Computed values

| Compound | Space group | measured | Functional | Result |
|---|---|---|---|---|
| AlO(OH) | R3m | AlO(OH) (boehmite, Cmcm): formation enthalpy = -1000 kJ/mol (298 K) | r2SCAN meta-GGA | energy of formation -2.48 eV/atom |
| triclinic In1 Rb1 Si2 Te6 | #1 | - | r2SCAN+rVV10 | volume 35.4 Å³/atom |
| hexagonal C2 Ge1 Sc2 Ti1 | #194 | - | r2SCAN meta-GGA | computed band gap 0.00 eV |
| monoclinic Ga2 In1 Se3 | #12 | - | r2SCAN+rVV10 | computed Kane energy of the transition across the least direct gap 2.65 eV |
| orthorhombic Mo2 Nb1 Si6 | #69 | - | r2SCAN+rVV10 | width of the hyperbolic range of photon energy 0.00 eV; chroma C* 4; lightness L* 75; redness a* -4; yellowness b* -2; least plasma energy over polarisations 2.59 eV |
| In3GaSn | P21/m | - | r2SCAN meta-GGA | net moment 0.00 μB/atom |
| BeP2O6 | I-42m | - | r2SCAN meta-GGA | electronic permittivity 2.06 |
| tetragonal ordered LiSn₀.₅Ge₀.₅ | #123 | - | DFT (PBEsol) | logarithmic mean energy of the phonons that couple 13.7 meV; London penetration depth without defects 29 nm; coherence length without defects 489 nm; spread of the superconducting gap over the Fermi surface 32 %; product of λ and the phonons' mean square energy 192 meV² |